Simulation summary

Task: estimate the LAK on r2SCAN geometries result for Zn2SnO4 (P4122) doped with 1.5×10^21 cm^-3 W on Zn sites (6.25% substitution) (periodic array of neutral dopants, site beside 6 O, at the undoped r2SCAN lattice, site symmetry 2, no spin-orbit coupling) (remark: not checked against measurements).
Answer: Fermi level above the conduction band edge 1.381 eV

Task: estimate the HSE06 result for the Ca-Cd pair (Ca_Ga–Cd_Ga) in gallium nitride (charge -1, spin 1/2, about Cs symmetry, nucleus: N with 2 Ga at 1.90 Å, 1 Cd at 2.18 Å and 1 Ca at 2.24 Å, with the most spin).
Answer: principal ¹⁴N hyperfine value (smallest in size) -9.52 MHz, principal ¹⁴N hyperfine value (middle in size) -9.97 MHz, principal ¹⁴N hyperfine value (largest in size) 95.9 MHz and core-polarization part of the isotropic ¹⁴N hyperfine coupling -35.8 MHz

Task: estimate the r²SCAN result for substitutional Cu on the Y site (Cu_Y) in C-type yttrium oxide (charge -2, on the Y site with 6 O at 2.25 to 2.33 Å) (remark: such values missed their lab check).
Answer: initial-state O 1s binding-energy shift from the perfect crystal (one atom 2.0 Å from the defect's centre) -0.30 eV, initial-state O 1s binding-energy shift from the perfect crystal (one atom 2.1 Å from the defect's centre) -0.29 eV, initial-state O 1s binding-energy shift from the perfect crystal (one atom 2.4 Å from the defect's centre) -1.03 eV, initial-state O 1s binding-energy shift from the perfect crystal (one atom 2.6 Å from the defect's centre) -0.96 eV, initial-state O 1s binding-energy shift from the perfect crystal (one atom 3.0 Å from the defect's centre) -1.09 eV and initial-state O 1s binding-energy shift from the perfect crystal (one atom 3.1 Å from the defect's centre) -1.25 eV

Task: estimate the HSE06 on r2SCAN+rVV10 geometries result for Fe in place of Ti paired with a vacancy of O at the 180° domain wall on (100) in tetragonal BaTiO3 (with a and b clamped to SrTiO3, charge +1, defect at (0.5, 0.5, 0.5) and (0, 0.5, 0.5) of the non-polar parent's cell, one defect per 65 Å² of wall) (remark: not checked against measurements; uncorrected for its images' field, which can attract the wall).
Answer: binding energy to the wall (positive if they attract) 0.045 eV and size of its energy difference between the two domains 0.001 eV

Task: estimate the r²SCAN result for the Ga-N pair (Ga_As–N_As) in gallium arsenide (charge -1, Cs symmetry, local vibrational mode: the highest of 3) (remark: the cell may be too small).
Answer: share of the mode's kinetic energy (on the defect's N) 0.94, share of the mode's kinetic energy (on a Ga 2.05 Å from the defect's N) 0.03 and angle of the motion from a ⟨111⟩ direction (for the defect's N) 4 degrees

Q: What does HSE06 give for the N-Si pair (N_Ge–Si_Ge) in germanium (in its lowest form at each charge)?
A: The lowest principal value of the elastic dipole (positive if it expands the crystal) (charge 0) is -16.0 eV, the middle principal value of the elastic dipole (positive if it expands the crystal) (charge 0) is -15.2 eV and the highest principal value of the elastic dipole (positive if it expands the crystal) (charge 0) is 0.0 eV.

Q: What does r2SCAN+rVV10//rev-vdW-DF2 give for adsorbed Al(CH3)3 on Ru(0001) with preadsorbed F at 11.8 atoms/nm² (1.02 nm² cell) (remark: the same calculation in rev-vdW-DF2 missed its lab check on clean surfaces; it may split as it lands)?
A: The adsorption energy (negative if bound) is -2.20 eV.

Task: estimate the HSE06-D3(BJ)//r2SCAN+rVV10 result for the etch step (*C)3Si(OH) + H2O(g) → (*C)2Si(OH)2 + *CH (H2O breaking the Si-C back bond) on 4H-SiC(0001):H (1 H per top Si) (0.98 nm² cell) (remark: on the hexagonally stacked one of this polytype's two terraces).
Answer: computed gap of the thin slab with its surface states (before the step) 3.42 eV, highest occupied level of the slab (before the step, relative to vacuum) -6.41 eV, lowest unoccupied level of the slab (before the step, relative to vacuum) -2.99 eV, computed gap of the thin slab with its surface states (at the transition state) 3.37 eV and computed gap of the thin slab with its surface states (with the products adsorbed) 3.38 eV

Q: What does RPBE give for diffusion of the pair of substitutional Cl and a vacancy on Si sites along the (114)[1-10] symmetric tilt grain boundary in C11b WSi2 (remark: not checked against measurements)?
A: The migration barrier (along [1-10]) is 2.00 eV, the migration barrier (along [22-1]) is 3.80 eV, the migration barrier in the easiest direction minus the bulk's is 0.64 eV and the migration barrier in the easiest direction minus the bulk's, plus the segregation energy is -2.07 eV.

Task: estimate the HSE06 on r2SCAN geometries result for a Ga atom (bonded to 4 O; 3.83 Å from the defect) at an O vacancy with one H 2.3 Å away (charge -1; as H on metal; the missing O was bonded to 3 In; the metals nearest to the vacant site are In at 1.5 Å, In at 1.9 Å, In at 2.3 Å, In at 3.1 Å and In at 3.5 Å) in non-crystalline In–Ga–Zn oxide with [In]:[Ga]:[Zn] = 10:1:1 (remark: such values missed their lab check; a learned potential made the glass; it may ionize in a larger cell; metals trap two of the electrons, and in HSE06 such forms are almost never as stable as charge +1; the sign means little, as η is near 1).
Answer: quadrupole coupling C_Q of ⁷¹Ga 14.7 MHz

Task: estimate the ωB97X-D3(BJ) result for gaseous MoO2(SiCl3)(acac) (acac: acetylacetonate) (remark: a species has a lower, rearranged form).
Answer: dipole moment 8.78 D

Task: estimate the r2SCAN+rVV10 result for the reaction I* + H* → HI(g) (recombinative desorption) at an adatom and the nearest rest atom (Ge-I and Sn-H) on otherwise clean Ge(111)-(2×2) with adatoms (1.66 nm² cell) (remark: the saddle may be that of another motion).
Answer: zero-point correction to the activation barrier -0.05 eV

Q: What does r²SCAN give for an O atom (of a hydroxyl; neighbours Ga at 1.86 Å (which has 4 O), Ga at 1.95 Å (5 O); H at 1.009 Å; 1.01 Å from the defect) at interstitial H (charge +1; as a hydroxyl; nearest metals Ga at 2.4 Å, Ga at 2.4 Å, Ga at 2.6 Å, Ga at 2.7 Å and Ga at 3.4 Å) in a-Ga2O3 (remark: not checked against measurements; a learned potential made the glass; without the cell's charged background, about 0.2 eV higher per unit of positive charge; with the core hole its sign may differ)?
A: The initial-state O 1s binding-energy shift (relative to its element's mean in the defect-free film) is 0.99 eV and the initial-state O 1s binding-energy shift (relative to the same atom without the defect) is 2.08 eV.

Task: estimate the r2SCAN on HSE06 geometries result for the C-Mg pair (C_N–Mg_Al) in aluminum nitride (charge -1, spin 1/2, about C3v symmetry, nucleus: N with 3 Al at 1.84 to 1.86 Å and 1 Mg at 2.01 Å, 3.34 Å from the atom with the most spin, mean of 3 alike).
Answer: quadrupole coupling eQVzz/h of ¹⁴N -0.54 MHz and net spin on the atom (in its Voronoi cell) 0.025 electrons

Task: estimate the ωB97M-V/SMD//B3LYP-D4 result for the aqueous reaction H2O2 + H16GeO2Si9 (SMILES O[Si]1(O)[SiH]2[SiH2][SiH]3[SiH2][SiH]([SiH2]2)[SiH2][GeH]1[SiH2]3) → H2O + H16GeO3Si9 (SMILES O[Si]1(O)[O][GeH]2[SiH2][SiH]3[SiH2][SiH]([SiH2][SiH]1[SiH2]3)[SiH2]2) (undissociated molecules at 1 mol/L in pure water, no explicit solvent) (remark: checked against only a few measurements).
Answer: Gibbs energy of reaction at 25 °C -446.6 kJ/mol and electronic energy of reaction -463.1 kJ/mol

Q: What does TASK on r2SCAN geometries give for GaAs (F-43m) with Tl replacing 3.12% of the Ga atoms (6.9×10²⁰ cm⁻³) (periodic array of neutral dopants, at the undoped r2SCAN lattice, no spin-orbit coupling) (remark: the same calculation in HSE06 missed its lab check)?
A: The computed change in the band gap on doping (between the host-like band edges) is -0.065 eV.

Task: estimate the ωB97X-D3(BJ) result for the reactant complex of the gas-phase abstraction RuCl2(CO)3 + CH3 → RuCl(CO)3 + CH3Cl (doublet).
Answer: Ru-Cl distance (bond that the reaction breaks) 2.32 Å, Ru-Cl Mayer bond order (bond that the reaction breaks) 1.02, C-Cl distance (bond that the reaction forms) 3.21 Å and C-Cl Mayer bond order (bond that the reaction forms) 0.00

Task: estimate the LAK on r2SCAN+rVV10 geometries result for 2H-WS2 (P63/mmc) substitutionally doped with technetium to 7.7×10²⁰ cm⁻³ (4.17% of the tungsten sites) (bulk layered crystal, periodic array of neutral dopants, at the undoped r2SCAN+rVV10 lattice, site symmetry mm2, no spin-orbit coupling) (remark: not checked against measurements; another form is close in energy, and other methods may prefer it).
Answer: energy of the conduction valley at 0.25 of the way from K to H relative to the band edge (undoped host) 0.164 eV

Task: estimate the RPBE ΔSCF on r2SCAN+rVV10 geometries result for a surface Ni atom (bonded to 4 Si, and to Cl of the adsorbate; 0.1 Å above the adsorbate-free surface's top heavy atom; one of 2 alike) beside intact adsorbed PCl3 on pristine NiSi(010) in the Pnma setting with b as the smallest lattice parameter (coverage 0.89 per nm²) (remark: its lab check passed, but had no case like this; the thin slab distorts; the surface is metastable, as it has a lower form; its calibration, in a metal, may not carry over; at best metastable, as a reacted form is lower).
Answer: core-level Ni 2p3/2 binding energy (from the Fermi level, calibrated to one measured line) 852.91 eV

Q: What does r2SCAN with HSE06 band edges give for substitutional Si on the O site (Si_O) in orthorhombic MgZnO2 (Pmc2_1) (an ordered alloy, on the 2a site with 2 Mg + 2 Zn neighbours at a mean 1.98 Å) (remark: an unsure finite-size correction; a charge may not be stable; the host's gap may be too narrow; the carriers probably lie mostly on the host's atoms)?
A: The transition level above valence band (+4/+3) is 2.51 eV and the transition level below conduction band (+4/+3) is 1.35 eV.

Q: What does r²SCAN give for Pd on Al's site in InAlP2 (P-4m2)?
A: The distance from the Pd atom to its nearest neighbour, P (charge -2) is 2.38 Å and the displacement of the Pd atom from the lattice site (charge -2) is 0.01 Å.

Task: estimate the r2SCAN+rVV10 on r2SCAN geometries result for an Al atom inserted into amorphous GeSe2 (Fermi level at mid-gap) (remark: not checked against measurements; a learned potential made the glass; the cell was lower at charge 0, which isn't counted; the guest binds to a flaw of the glass in some cells).
Answer: most stable charge state 1 e

Task: estimate the RPBE//rev-vdW-DF2 result for the reaction CHCHCCHCHCHCCH* → CHCHCCHCHCHCC* + H* on Rh(100) (remark: not checked against measurements).
Answer: reaction energy (each species adsorbed separately) 0.27 eV

Task: estimate the PBE0-D3(BJ) on r2SCAN+rVV10 geometries result for the reaction Si-O + HBr → Si-Br + H-O of one molecule with one Si-O bond in Si4O5N2 (amorphous) (at one 1.61 Å bond picked as typical, with the attacked Si bonded to 3 O and 1 N, and the leaving O to 2 Si at an angle of 149° to the bond) (remark: a learned potential made the glass).
Answer: computed gap of the cell at Γ (before the molecule comes) 6.73 eV and computed gap of the cell at Γ (with the molecule beside it, before it reacts) 6.69 eV

Task: estimate the r2SCAN-D4/SMD//B3LYP-D4 result for the aqueous cleavage of the Si-O bond of Si(OH)2-O in the ring Si(OH)2O(Si(OH)2O) (a cluster model of strained SiO2) by water (helped by H3PO4) (3 further explicit waters, etchant at 1 mol/L, associative path) (remark: this method missed its lab check).
Answer: Gibbs energy of the second transition state relative to the separated reactants (H transfer, 25 °C) 3.2 kJ/mol and Gibbs energy of the second intermediate relative to the separated reactants (adduct, 25 °C) 6.8 kJ/mol

Q: What does r²SCAN give for S trapped at a vacancy of Si in orthorhombic titanium disilicide (Cmcm) (the lowest of the inequivalent Si sites, S next to 8 Si and 4 Ti) (remark: rough, from a coarse k-mesh)?
A: The relaxation volume is 2.6 Å³.

Task: estimate the HISS result for substitutional Nb on the Ge site (Nb_Ge) in argutite (germanium dioxide) (net spin 0 μB at charge +1 and 1 μB at charge 0) (remark: this method missed its lab check).
Answer: transition level above valence band (+1/0) 3.34 eV and transition level below conduction band (+1/0) 1.70 eV

Task: estimate the r2SCAN+rVV10 result for the etch reaction MnCl2(s) + iPrOH(g) → MnCl(OiPr)(g) + HCl(g) of MnCl2(s) (R-3m).
Answer: overall reaction energy per atom removed 3.10 eV

Task: estimate the PBEsol result for an isolated H adatom on the bare Si–O–Si-reconstructed α-quartz SiO2(0001) slab (remark: not checked against measurements).
Answer: adsorption energy from the free atom (negative if bound) -0.004 eV

Task: estimate the optB86b-vdW on r2SCAN geometries result for Bi on Al's site in CuAl2 (I4/mcm) (rich limits set by the pure elements or spontaneous vacancies, ignoring other compounds) (remark: not checked against measurements).
Answer: solution energy (Cu-rich, Bi from bulk Bi) 1.06 eV and solution energy (Al-rich, Bi from bulk Bi) 1.30 eV

Q: What does HSE06 on r2SCAN+rVV10 geometries give for Sc-doped Pbcn HfO2 (6.25 cat.% Sc) with compensating O vacancies on 1.56% of O sites (clamped to the polar phase's (111) plane at +3% biaxial strain, in its own lowest orientation, one quasi-random Hf30Sc2O63 cell) (remark: not checked against measurements)?
A: The energy relative to the polar Pca21 film is 1.8 meV per formula unit.

Q: What does DD-PBE0 give for interstitial H at the Σ3 (111)[1-10] symmetric tilt grain boundary in diamond-cubic Si (charge 0, one solute atom per 1.16 nm²) (remark: not checked against measurements)?
A: The segregation energy from an interstitial site in bulk Si (negative if bound) (most stable site) is -0.04 eV.